Relaxed structures from a DFT study of an N vacancy near the interface of Si3N4 on GaN(1-100)

They can include metastable forms and reference structures, such as a clean host or a free molecule. Learned potentials proposed many of the starting structures, and made any amorphous part.

A periodic cell (Ga80H18N149Si50, charge -2, net moment 1 μB), relaxed in r2SCAN:
297
Lattice="12.7344 0 0 0 10.3688 0 -0.7444 -0.0573 24.4299" pbc="T T T"
Ga 4.7 2.398 0.44
Ga 7.809 2.571 0.459
N 4.573 4.449 0.521
Ga 10.99 2.431 0.602
N 1.434 9.569 0.606
Ga 1.469 2.477 0.719
N 1.292 4.532 0.707
N 7.701 4.591 0.698
N 10.854 9.675 0.688
N 10.831 4.447 0.765
N 4.772 9.656 0.826
Ga 1.284 7.654 0.933
Ga 4.557 7.72 0.934
Ga 10.856 7.711 0.948
Ga 7.724 7.7 0.967
N 7.791 9.637 0.972
N 9.35 1.934 1.547
N 3.155 1.895 1.556
N 12.564 1.91 1.629
N 6.277 1.966 1.561
Ga 2.95 5.057 1.608
Ga 3.066 10.314 1.632
Ga 12.556 10.34 1.552
Ga 9.374 -0.004 1.745
Ga 6.106 5.104 1.689
Ga 12.456 5.088 1.735
N 2.924 7.018 1.735
Ga 6.237 0.03 1.792
Ga 9.285 5.124 1.756
N 6.116 7.04 1.831
N 9.29 7.062 1.879
N 12.423 7.063 1.857
Ga 6.185 2.55 3.446
N 3.062 9.59 3.419
N 12.521 9.685 3.411
Ga 2.947 2.352 3.523
Ga 9.335 2.545 3.457
N 2.947 4.416 3.459
N 6.128 4.489 3.509
N 12.489 4.474 3.545
N 9.301 4.488 3.559
Ga 2.954 7.681 3.557
Ga 6.128 7.722 3.619
Ga 12.492 7.751 3.626
N 6.194 9.68 3.578
N 9.362 9.695 3.555
Ga 9.32 7.74 3.652
Ga -0.105 2.479 3.795
Ga 1.456 0.18 4.194
N 4.657 1.892 4.419
N 7.754 1.922 4.415
N 10.844 1.902 4.449
Ga 1.371 5.114 4.435
Ga 4.51 5.094 4.425
Ga 4.567 10.319 4.422
Ga 10.978 10.342 4.421
Ga 7.709 5.142 4.464
Ga 10.915 5.128 4.477
N 1.365 7.08 4.472
N 4.536 7.053 4.498
N 7.716 7.091 4.532
N 10.904 7.086 4.543
Ga 7.772 10.347 4.467
Ga 1.232 2.635 6.083
N 1.366 9.777 6.136
Ga 4.521 2.562 6.245
Ga 7.72 2.561 6.267
Ga 10.907 2.551 6.293
N 4.535 4.518 6.286
N 7.708 4.511 6.3
N 10.897 4.512 6.324
N 1.364 4.61 6.32
Ga 1.36 7.799 6.258
Ga 4.532 7.754 6.304
Ga 7.712 7.751 6.338
Ga 10.898 7.755 6.342
N 4.536 9.706 6.264
N 7.743 9.704 6.29
N 10.939 9.704 6.271
Ga 2.916 0.022 7.123
N 2.902 1.967 7.147
Ga -0.187 0.001 7.154
Ga 6.13 -0.005 7.152
N 6.125 1.947 7.217
N 9.3 1.93 7.225
Ga 9.297 5.146 7.226
Ga 2.95 5.188 7.209
Ga 6.118 5.16 7.213
Ga 12.504 5.179 7.212
N 2.94 7.15 7.216
N 6.118 7.115 7.246
N 12.507 7.14 7.217
Ga 9.345 10.35 7.169
N 12.473 1.931 7.268
N 9.295 7.101 7.253
Ga 2.945 2.6 8.986
Ga -0.249 7.755 9.033
Ga 2.939 7.79 9.025
N -0.188 9.703 9.019
N 2.941 9.742 8.988
N 6.138 9.736 8.976
N 9.332 9.693 8.991
Ga -0.219 2.557 9.069
Ga 6.137 2.602 9.056
Ga 9.321 2.563 9.06
N -0.23 4.514 9.057
N 6.131 4.548 9.067
N 9.277 4.513 9.079
N 2.973 4.553 9.063
Ga 9.275 7.741 9.072
Ga 6.119 7.782 9.063
Ga 4.544 0.054 9.849
Ga 7.74 -0.003 9.866
N 1.344 7.115 9.944
N 10.881 7.066 9.941
Ga 10.929 10.311 9.897
Ga 1.385 -0.019 9.974
N 1.403 1.933 10.003
N 10.916 1.892 10.002
N 4.524 2.011 9.999
N 7.733 1.958 10.012
Ga 10.895 5.114 9.953
Ga 1.367 5.154 9.957
Ga 4.559 5.191 10.007
Ga 7.693 5.168 10.038
N 4.519 7.145 9.977
N 7.68 7.12 10.041
N 7.746 9.7 11.641
N 4.601 9.798 11.633
Ga 1.289 7.755 11.739
N 10.938 9.603 11.689
Ga 1.449 2.544 11.83
Ga 10.956 2.474 11.835
N 10.887 4.419 11.767
N 1.396 4.49 11.792
Ga 10.826 7.663 11.755
Ga 4.478 7.839 11.767
Ga 7.778 2.611 11.859
Ga 4.547 2.688 11.851
N 4.598 4.637 11.885
N 7.646 4.565 11.912
Ga 7.639 7.776 11.886
N 1.424 9.711 11.851
Ga 6.211 0.067 12.536
N -0.31 6.98 12.636
Ga 9.348 10.161 12.614
N 6.152 1.987 12.651
Ga -0.244 4.977 12.708
N 2.846 7.121 12.704
Ga -0.238 10.264 12.74
Ga 3.126 -0.017 12.755
N 9.364 1.748 12.802
N -0.106 1.867 12.756
Ga 9.32 4.976 12.789
Ga 2.933 5.185 12.763
N 9.261 6.96 12.77
N 5.988 7.389 12.934
N 3.024 1.944 12.981
Ga 6.109 5.314 13.034
H 6.133 2.164 13.658
N 3.836 9.191 14.146
H 11.973 9.906 14.135
Si 2.666 8.003 14.224
N 8.966 9.221 14.214
Si -0.301 7.435 14.3
N 9.293 3.898 14.376
N -0.311 4.053 14.353
N 3.158 4.362 14.42
Si 9.276 7.562 14.443
Si 5.447 8.571 14.351
N 6.365 9.988 14.369
Si 9.571 2.207 14.512
Si -0.111 2.392 14.459
Si 2.906 2.673 14.644
N 1.054 8.464 14.621
N 6.018 5.009 14.989
N 10.879 7.528 14.97
N 11.159 1.793 15.132
Si 7.869 10.059 15.184
N 1.397 2.153 15.399
N 0.286 6.296 15.419
Si 4.473 4.432 15.521
N 8.425 6.339 15.498
H 11.163 0.87 15.552
N 8.573 1.246 15.633
N 2.878 7.157 15.682
N 4.27 2.66 15.801
N 5.572 7.587 15.75
Si 9.181 4.698 15.859
Si -0.357 4.832 15.851
Si 6.761 6.32 16.03
H 10.933 7.301 15.956
Si 1.277 7.45 16.09
H 7.332 3.526 16.461
N 10.78 4.862 16.514
N 7.682 9.059 16.545
Si 4.193 7.122 16.688
H 6.706 8.818 16.69
N 2.232 0.11 16.894
N 8.257 3.574 16.889
N 4.262 5.378 16.984
Si 1.62 1.757 17.141
H 1.591 4.867 17.111
N 0.648 4.509 17.235
Si 8.657 1.895 17.303
Si 4.427 2.242 17.466
N 0.802 8.019 17.569
H 9.91 9.768 17.557
N 6.612 6.26 17.892
Si 8.539 9.47 17.942
Si 1.046 9.72 17.853
N 12.052 9.949 17.937
N 4.793 0.597 18.013
N 2.854 2.516 18.143
Si 10.865 5.348 18.124
N 3.846 8.098 18.078
Si 3.437 9.843 18.099
N 5.63 3.291 18.223
Si 5.372 5.091 18.248
N 7.752 0.671 18.305
N 0.241 2.004 18.273
N 10.111 2.121 18.278
N 10.908 7.042 18.299
Si 12.09 8.212 18.47
Si 11.508 1.045 18.715
Si 0.38 3.707 18.731
H 2.334 6.199 18.844
Si 6.218 0.274 19.02
N 9.339 5.136 18.977
N 8.472 8.079 18.954
N 11.585 4.234 19.238
N 2.096 9.848 19.237
Si 6.87 7.507 19.272
Si 9.977 3.523 19.42
Si 9.545 6.844 19.397
Si 3.42 6.994 19.411
N 6.05 9.003 19.398
N 4.755 5.841 19.705
Si 5.818 2.77 19.896
Si 2.768 2.883 19.872
N 1.581 4.172 19.914
H 7.535 4.35 19.886
N -0.136 8.355 20.075
H 5.362 8.934 20.145
N 11.044 0.434 20.355
N 6.029 1.171 20.492
N 4.333 3.258 20.488
Si 1.494 8.929 20.524
N 6.987 3.827 20.573
N 2.826 7.822 20.81
N 9.471 2.828 20.932
N 2.142 1.817 21.032
H 12.073 3.382 20.998
N 9.989 6.881 21.012
N 6.895 7.206 20.99
Si 4.774 4.788 21.117
H 10.687 6.16 21.222
Si 11.877 9.488 21.171
H 7.004 6.245 21.276
H 2.843 1.223 21.459
N -0.616 2.508 21.504
Si 1.741 4.975 21.48
Si 10.633 1.694 21.558
N 0.698 9.775 21.803
Si 8.042 3.225 21.881
N 3.347 5.171 21.886
Si 0.955 2.311 22.168
Si 5.905 0.995 22.287
N 1.165 6.389 22.365
Si 9.794 7.811 22.4
Si 6.953 8.25 22.439
H 11.554 3.878 22.51
Si 2.621 7.453 22.512
N 10.993 9.037 22.537
N 8.527 9.018 22.63
N 5.756 9.567 22.639
N 1.191 3.914 22.662
N 5.588 4.841 22.676
N 7.134 2.089 22.892
N 8.455 4.597 22.854
N 11.447 4.832 22.862
N 2.694 9.18 23.088
N 10.153 1.306 23.186
N 4.445 1.237 23.268
Si 4.076 5.276 23.436
Si 9.851 10.011 23.393
Si 1.211 10.065 23.391
Si 0.324 5.19 23.459
Si 6.999 5.319 23.528
Si 4.201 9.903 23.516
N 0.996 1.37 23.567
Si 9.955 5.14 23.601
N 6.904 7.017 23.643
N 9.898 6.806 23.742
N 3.761 6.916 23.664
H -0.007 6.735 24.122
H 6.996 9.844 24.419

A periodic cell (Ga80H18N149Si50, charge -1), relaxed in r2SCAN:
297
Lattice="12.7344 0 0 0 10.3688 0 -0.7444 -0.0573 24.4299" pbc="T T T"
Ga 4.719 2.397 0.425
Ga 7.819 2.575 0.454
N 4.575 4.444 0.526
Ga 11.002 2.443 0.618
N 1.448 9.576 0.616
Ga 1.474 2.488 0.708
N 1.289 4.539 0.71
N 7.709 4.593 0.701
N 10.88 9.691 0.708
N 10.841 4.456 0.768
N 4.79 9.646 0.826
Ga 1.301 7.658 0.93
Ga 4.571 7.71 0.933
Ga 10.863 7.726 0.948
Ga 7.735 7.703 0.966
N 7.809 9.64 0.976
N 3.163 1.878 1.525
N 9.361 1.945 1.555
N 6.285 1.964 1.562
Ga 2.951 5.043 1.607
Ga 3.087 10.291 1.61
Ga 12.581 10.352 1.567
Ga 9.386 0.007 1.749
N 12.59 1.931 1.689
Ga 6.113 5.101 1.686
Ga 12.455 5.129 1.723
N 2.935 7 1.742
Ga 6.251 0.027 1.788
Ga 9.289 5.132 1.754
N 6.128 7.036 1.833
N 9.302 7.07 1.883
N 12.436 7.105 1.867
Ga 2.962 2.304 3.445
Ga 6.182 2.547 3.441
N 3.099 9.568 3.405
Ga 9.332 2.556 3.458
N 2.925 4.368 3.469
N 6.123 4.484 3.507
N 12.469 4.536 3.537
N 12.587 9.753 3.451
N 9.299 4.498 3.561
Ga 2.974 7.665 3.555
Ga 6.136 7.716 3.619
Ga 12.514 7.787 3.637
N 6.212 9.678 3.577
N 9.384 9.709 3.56
Ga 9.324 7.753 3.653
Ga 12.588 2.586 3.772
Ga 1.553 0.127 4.24
N 4.632 1.888 4.405
N 7.752 1.924 4.415
N 10.863 1.92 4.442
Ga 1.363 5.13 4.427
Ga 4.505 5.075 4.425
Ga 4.591 10.307 4.422
Ga 10.993 10.356 4.433
Ga 7.704 5.144 4.465
Ga 10.898 5.166 4.48
N 4.544 7.035 4.498
N 1.378 7.089 4.476
N 7.724 7.093 4.532
N 10.917 7.121 4.541
Ga 7.785 10.347 4.47
Ga 1.146 2.623 6.112
N 1.366 9.765 6.147
Ga 4.51 2.557 6.238
Ga 7.705 2.563 6.268
Ga 10.878 2.56 6.295
N 4.527 4.508 6.283
N 7.7 4.511 6.297
N 10.886 4.52 6.316
N 1.352 4.581 6.298
Ga 4.53 7.743 6.304
Ga 1.361 7.789 6.269
Ga 7.71 7.75 6.341
Ga 10.895 7.762 6.349
N 4.532 9.699 6.26
N 7.742 9.704 6.288
N 10.937 9.711 6.274
Ga 2.916 0.016 7.126
N 2.856 1.969 7.096
Ga -0.196 -0.01 7.167
Ga 6.128 -0.013 7.154
N 6.106 1.94 7.207
N 9.285 1.931 7.221
Ga 9.287 5.149 7.231
Ga 2.94 5.174 7.203
Ga 6.111 5.157 7.214
Ga 12.494 5.177 7.21
N 2.936 7.135 7.214
N 6.115 7.112 7.244
N 12.506 7.134 7.216
Ga 9.339 10.349 7.175
N 12.439 1.924 7.273
N 9.294 7.102 7.252
Ga 2.924 2.596 8.968
N -0.237 4.511 9.049
Ga -0.254 7.748 9.038
Ga 2.935 7.783 9.026
N -0.195 9.697 9.019
N 2.936 9.74 8.98
N 6.132 9.731 8.972
N 9.327 9.691 8.99
Ga -0.234 2.556 9.079
Ga 6.126 2.599 9.053
Ga 9.309 2.562 9.063
N 2.961 4.545 9.051
N 6.123 4.543 9.062
N 9.269 4.511 9.076
Ga 9.269 7.738 9.077
Ga 6.114 7.777 9.066
Ga 4.539 0.047 9.848
Ga 7.734 -0.007 9.868
N 1.34 7.111 9.941
N 10.876 7.063 9.94
Ga 10.922 10.306 9.903
N 1.393 1.927 9.991
N 10.905 1.888 10
N 4.504 2.006 9.975
N 7.721 1.955 10.005
Ga 10.888 5.111 9.956
Ga 1.359 5.15 9.958
Ga 4.55 5.185 10.004
Ga 7.684 5.164 10.041
N 4.512 7.14 9.973
N 7.674 7.115 10.038
Ga 1.38 10.343 9.977
N 7.741 9.695 11.639
N 4.595 9.793 11.627
Ga 1.284 7.749 11.741
N 10.933 9.599 11.689
Ga 1.442 2.539 11.828
Ga 10.948 2.471 11.839
Ga 4.534 2.683 11.84
N 10.882 4.414 11.763
N 1.39 4.484 11.787
Ga 10.82 7.658 11.758
Ga 4.472 7.834 11.768
N 1.418 9.706 11.847
Ga 7.771 2.607 11.86
N 4.59 4.631 11.876
N 7.64 4.56 11.909
Ga 7.635 7.771 11.889
Ga 6.205 0.061 12.535
N 6.138 1.982 12.636
N -0.314 6.975 12.633
Ga 9.343 10.158 12.616
Ga -0.25 4.973 12.71
N 2.841 7.116 12.701
Ga -0.243 10.259 12.742
Ga 3.121 -0.022 12.755
N 9.355 1.745 12.799
N -0.112 1.864 12.752
Ga 9.314 4.973 12.79
Ga 2.927 5.18 12.762
N 9.257 6.956 12.768
N 5.983 7.383 12.929
N 3.017 1.94 12.973
Ga 6.103 5.309 13.034
H 6.114 2.162 13.642
N 3.831 9.185 14.14
H 11.965 9.902 14.135
Si 2.662 7.998 14.224
N 8.958 9.217 14.212
Si -0.304 7.431 14.3
N 9.29 3.896 14.375
N -0.315 4.051 14.353
N 3.157 4.357 14.415
Si 9.272 7.559 14.443
Si 5.443 8.569 14.351
N 6.359 9.987 14.366
Si 9.565 2.204 14.513
Si -0.114 2.389 14.459
Si 2.903 2.669 14.643
N 1.05 8.462 14.617
N 6.014 5.007 14.986
N 10.876 7.526 14.966
N 11.155 1.788 15.127
Si 7.863 10.057 15.184
N 1.395 2.149 15.396
N 0.283 6.295 15.418
Si 4.471 4.429 15.519
N 8.422 6.337 15.495
H 11.158 0.868 15.551
N 8.569 1.244 15.633
N 2.874 7.155 15.682
N 5.568 7.584 15.747
N 4.267 2.657 15.8
Si 9.18 4.696 15.86
Si -0.359 4.831 15.852
Si 6.759 6.319 16.028
H 10.93 7.301 15.953
Si 1.272 7.45 16.091
H 7.33 3.525 16.466
N 10.778 4.861 16.517
N 7.676 9.056 16.545
Si 4.19 7.119 16.686
H 6.7 8.82 16.694
N 2.231 0.11 16.894
N 8.257 3.572 16.891
N 4.261 5.375 16.984
Si 1.619 1.757 17.141
H 1.591 4.868 17.11
N 0.649 4.508 17.234
Si 8.655 1.893 17.304
Si 4.427 2.24 17.465
N 0.799 8.02 17.57
H 9.909 9.764 17.552
N 6.612 6.26 17.889
Si 8.538 9.467 17.939
Si 1.044 9.72 17.854
N 12.05 9.949 17.945
N 4.793 0.596 18.017
N 2.854 2.516 18.143
Si 10.863 5.348 18.128
N 3.846 8.097 18.077
Si 3.436 9.841 18.098
N 5.631 3.29 18.224
Si 5.374 5.091 18.245
N 7.751 0.668 18.306
N 0.241 2.005 18.274
N 10.108 2.12 18.283
N 10.908 7.042 18.305
Si 12.089 8.212 18.474
Si 11.507 1.048 18.718
Si 0.38 3.708 18.73
H 2.335 6.197 18.855
Si 6.218 0.271 19.022
N 9.338 5.137 18.987
N 8.47 8.078 18.954
N 11.585 4.232 19.241
N 2.097 9.847 19.237
Si 6.869 7.505 19.272
Si 9.976 3.523 19.422
Si 9.546 6.847 19.401
Si 3.424 6.995 19.412
N 6.048 9 19.404
N 4.765 5.845 19.706
Si 5.818 2.77 19.895
Si 2.769 2.882 19.87
N 1.58 4.169 19.919
H 7.532 4.353 19.889
N -0.135 8.357 20.08
H 5.351 8.93 20.143
N 11.049 0.443 20.369
N 6.033 1.172 20.496
N 4.334 3.259 20.491
Si 1.497 8.926 20.521
N 6.985 3.831 20.577
N 2.832 7.825 20.813
N 9.473 2.829 20.941
N 2.139 1.817 21.03
H 12.08 3.379 20.974
N 9.995 6.896 21.016
N 6.907 7.21 20.996
Si 4.784 4.79 21.115
H 10.703 6.184 21.22
Si 11.884 9.495 21.174
H 7.055 6.253 21.28
H 2.824 1.191 21.436
N -0.615 2.525 21.515
Si 1.749 4.974 21.478
Si 10.64 1.704 21.57
N 0.708 9.777 21.804
Si 8.044 3.229 21.881
N 3.354 5.178 21.883
Si 0.957 2.316 22.166
Si 5.913 0.996 22.285
N 1.168 6.388 22.367
Si 9.805 7.824 22.406
Si 6.964 8.256 22.44
H 11.563 3.888 22.493
Si 2.625 7.451 22.511
N 11.007 9.049 22.551
N 5.765 9.569 22.642
N 1.208 3.914 22.672
N 5.591 4.838 22.683
N 8.539 9.03 22.65
N 7.142 2.09 22.898
N 8.459 4.602 22.856
N 11.454 4.837 22.864
N 2.698 9.18 23.099
N 10.178 1.323 23.215
N 4.452 1.235 23.273
Si 4.078 5.273 23.434
Si 9.869 10.023 23.407
Si 1.215 10.068 23.388
Si 0.331 5.19 23.452
Si 7.002 5.323 23.527
Si 4.212 9.899 23.514
N 0.975 1.372 23.568
Si 9.961 5.148 23.596
N 6.913 7.021 23.646
N 9.911 6.814 23.748
N 3.761 6.912 23.668
H 0.005 6.751 24.123
H 7.016 9.846 24.422

A periodic cell (Ga80H18N149Si50, net moment 1 μB), relaxed in r2SCAN:
297
Lattice="12.7344 0 0 0 10.3688 0 -0.7444 -0.0573 24.4299" pbc="T T T"
Ga 4.713 2.413 0.423
Ga 7.806 2.582 0.451
N 4.569 4.457 0.53
Ga 10.969 2.441 0.565
N 1.437 9.59 0.619
Ga 1.473 2.512 0.673
N 1.293 4.556 0.706
N 7.703 4.597 0.705
N 10.864 9.688 0.704
N 10.838 4.454 0.764
N 4.763 9.668 0.845
Ga 1.289 7.67 0.92
Ga 4.566 7.73 0.933
Ga 10.851 7.721 0.942
Ga 7.727 7.707 0.965
N 7.79 9.645 0.981
N 3.135 1.904 1.543
Ga 12.561 10.338 1.534
N 9.354 1.944 1.551
N 12.574 1.923 1.631
N 6.271 1.978 1.571
Ga 2.955 5.093 1.586
Ga 3.059 10.316 1.616
Ga 9.372 0.006 1.744
Ga 6.111 5.115 1.687
Ga 9.285 5.132 1.749
Ga 12.453 5.131 1.71
Ga 6.237 0.042 1.791
N 2.925 7.046 1.754
N 6.118 7.05 1.838
N 9.294 7.07 1.883
N 12.427 7.098 1.865
Ga 3.016 2.447 3.409
Ga 6.187 2.562 3.444
Ga 9.338 2.555 3.449
N 3.025 9.655 3.444
N 12.554 9.742 3.436
N 2.947 4.435 3.456
N 6.125 4.498 3.512
N 12.496 4.491 3.533
Ga 12.558 2.538 3.57
N 9.307 4.494 3.558
Ga 2.952 7.709 3.564
Ga 6.134 7.734 3.62
Ga 12.497 7.772 3.632
N 6.185 9.697 3.584
N 9.369 9.709 3.559
Ga 9.318 7.748 3.652
Ga 1.446 0.072 4.307
N 4.602 1.913 4.407
N 7.759 1.928 4.413
N 10.914 1.92 4.421
Ga 1.371 5.136 4.421
Ga 4.524 5.12 4.431
Ga 4.572 10.33 4.435
Ga 10.971 10.345 4.435
Ga 7.713 5.15 4.467
Ga 10.909 5.147 4.476
N 1.366 7.094 4.48
N 4.529 7.077 4.495
N 7.718 7.098 4.532
N 10.913 7.104 4.538
Ga 7.772 10.349 4.472
Ga 1.257 2.594 6.212
N 1.366 9.755 6.176
Ga 4.538 2.572 6.253
Ga 7.725 2.566 6.271
Ga 10.905 2.56 6.282
N 1.365 4.548 6.278
N 4.537 4.52 6.278
N 7.71 4.513 6.296
N 10.899 4.512 6.309
Ga 10.897 7.748 6.35
Ga 1.36 7.772 6.285
Ga 4.534 7.752 6.314
Ga 7.714 7.75 6.344
N 4.534 9.708 6.265
N 7.744 9.704 6.287
N 10.941 9.702 6.27
N 2.907 1.956 7.136
Ga 2.932 0.001 7.154
Ga 6.136 -0.011 7.162
N 6.125 1.943 7.205
N 9.313 1.927 7.206
N 12.475 1.92 7.244
Ga 9.297 5.146 7.232
Ga 2.954 5.171 7.209
Ga 6.124 5.162 7.222
Ga 12.502 5.162 7.209
N 2.938 7.129 7.216
N 6.117 7.115 7.244
N 9.298 7.098 7.25
N 12.509 7.118 7.217
Ga -0.203 10.345 7.184
Ga 9.342 10.344 7.178
Ga 2.949 2.595 9.008
N -0.225 4.501 9.042
Ga -0.251 7.738 9.046
Ga 2.94 7.772 9.039
N -0.19 9.69 9.021
N 2.943 9.729 8.992
N 6.139 9.73 8.973
N 9.333 9.686 8.987
Ga -0.219 2.549 9.08
Ga 6.143 2.598 9.061
Ga 9.324 2.558 9.059
N 2.97 4.542 9.051
N 6.131 4.541 9.061
N 9.279 4.506 9.071
Ga 9.274 7.733 9.08
Ga 6.121 7.775 9.073
Ga 4.55 0.042 9.86
Ga 7.742 -0.012 9.873
N 1.344 7.103 9.943
N 10.882 7.056 9.938
Ga 10.925 10.297 9.91
N 1.403 1.92 9.992
N 10.921 1.881 9.988
N 4.526 2 9.988
N 7.737 1.95 10
Ga 1.367 5.145 9.965
Ga 10.896 5.104 9.956
Ga 4.562 5.183 10.012
Ga 7.695 5.161 10.045
N 4.52 7.136 9.976
N 7.682 7.111 10.037
Ga 1.385 10.335 9.989
N 7.747 9.69 11.639
N 4.602 9.787 11.633
Ga 1.287 7.743 11.748
N 10.938 9.592 11.69
Ga 1.449 2.532 11.836
Ga 10.958 2.464 11.838
N 10.89 4.407 11.759
N 1.396 4.477 11.786
Ga 10.824 7.651 11.761
Ga 4.478 7.829 11.776
Ga 7.783 2.603 11.862
Ga 4.547 2.68 11.858
N 4.597 4.626 11.879
N 7.648 4.555 11.907
Ga 7.641 7.767 11.895
N 1.423 9.7 11.85
Ga 6.213 0.056 12.54
N 6.153 1.977 12.641
N -0.31 6.968 12.632
Ga 9.349 10.152 12.621
Ga -0.245 4.968 12.712
N 2.846 7.11 12.702
Ga -0.238 10.252 12.749
Ga 3.128 -0.027 12.762
N 9.366 1.74 12.795
N -0.106 1.856 12.752
Ga 9.321 4.968 12.791
Ga 2.933 5.176 12.765
N 9.262 6.95 12.767
N 5.99 7.378 12.931
N 3.024 1.935 12.975
Ga 6.111 5.306 13.041
H 6.136 2.156 13.648
N 3.835 9.179 14.142
H 11.961 9.896 14.138
Si 2.665 7.992 14.227
N 8.959 9.21 14.212
Si -0.301 7.426 14.299
N 9.293 3.89 14.374
N -0.316 4.046 14.351
N 3.161 4.353 14.416
Si 9.275 7.552 14.445
Si 5.447 8.565 14.356
N 6.363 9.983 14.369
Si 9.571 2.199 14.514
Si -0.111 2.385 14.461
Si 2.907 2.666 14.647
N 1.052 8.458 14.614
N 6.017 5.004 14.989
N 10.879 7.521 14.965
N 11.159 1.783 15.128
Si 7.867 10.052 15.187
N 1.397 2.147 15.396
N 0.287 6.289 15.416
Si 4.474 4.426 15.521
N 8.424 6.332 15.495
H 11.163 0.864 15.556
N 8.572 1.24 15.631
N 2.875 7.152 15.684
N 4.271 2.654 15.801
N 5.57 7.581 15.75
Si 9.18 4.691 15.859
Si -0.36 4.827 15.851
Si 6.762 6.317 16.032
H 10.935 7.298 15.952
Si 1.273 7.445 16.091
H 7.329 3.523 16.458
N 10.778 4.856 16.517
N 7.68 9.052 16.547
Si 4.191 7.117 16.688
H 6.702 8.819 16.696
N 2.231 0.108 16.892
N 8.253 3.569 16.887
N 4.262 5.373 16.985
Si 1.619 1.755 17.14
H 1.59 4.868 17.111
N 0.648 4.509 17.235
Si 8.65 1.891 17.302
Si 4.427 2.238 17.466
N 0.796 8.018 17.568
H 9.907 9.765 17.559
Si 1.041 9.719 17.849
N 6.613 6.259 17.892
Si 8.536 9.467 17.943
N 12.047 9.949 17.942
N 4.79 0.595 18.022
N 2.853 2.516 18.141
Si 10.863 5.346 18.127
N 3.845 8.096 18.079
Si 3.434 9.84 18.097
N 5.628 3.288 18.23
Si 5.375 5.09 18.246
N 7.746 0.667 18.308
N 0.237 2.005 18.271
N 10.103 2.119 18.281
N 10.904 7.04 18.304
Si 12.084 8.212 18.469
Si 11.503 1.049 18.71
Si 0.376 3.706 18.726
H 2.33 6.197 18.86
Si 6.215 0.27 19.025
N 9.335 5.135 18.983
N 8.465 8.079 18.96
N 11.581 4.228 19.243
N 2.092 9.846 19.235
Si 6.864 7.506 19.274
Si 9.969 3.522 19.417
Si 9.541 6.845 19.396
Si 3.422 6.995 19.411
N 6.044 9.001 19.41
N 4.763 5.846 19.706
Si 5.808 2.77 19.899
Si 2.767 2.882 19.864
N 1.576 4.167 19.919
H 7.521 4.354 19.892
N -0.143 8.357 20.078
H 5.332 8.927 20.132
N 11.047 0.448 20.366
N 6.027 1.173 20.503
N 4.326 3.261 20.499
Si 1.489 8.924 20.515
N 6.972 3.837 20.583
N 2.828 7.829 20.814
N 9.464 2.829 20.939
N 2.125 1.812 21.014
H 12.077 3.363 20.956
N 9.987 6.891 21.014
N 6.896 7.211 21.001
Si 4.784 4.793 21.113
H 10.702 6.185 21.215
Si 11.878 9.498 21.169
H 7.058 6.255 21.284
H 2.788 1.148 21.392
N -0.626 2.531 21.534
Si 1.751 4.974 21.47
Si 10.631 1.705 21.562
N 0.701 9.776 21.803
Si 8.036 3.231 21.879
N 3.353 5.198 21.881
Si 0.957 2.316 22.155
Si 5.903 1 22.288
N 1.162 6.386 22.363
Si 9.796 7.824 22.399
Si 6.95 8.257 22.44
H 11.562 3.889 22.48
Si 2.622 7.449 22.506
N 10.995 9.053 22.545
N 1.216 3.912 22.67
N 5.586 4.839 22.689
N 8.527 9.029 22.65
N 5.753 9.575 22.657
N 7.133 2.094 22.904
N 8.454 4.601 22.861
N 11.453 4.835 22.867
N 2.692 9.179 23.108
N 10.164 1.322 23.211
N 4.444 1.243 23.286
Si 0.331 5.189 23.436
Si 4.077 5.283 23.432
Si 9.851 10.02 23.397
Si 1.212 10.069 23.382
Si 6.998 5.326 23.527
Si 4.198 9.909 23.521
N 0.987 1.375 23.563
Si 9.957 5.15 23.589
N 6.904 7.024 23.649
N 9.905 6.815 23.744
N 3.751 6.917 23.677
H 0.012 6.782 24.106
H 6.993 9.848 24.426
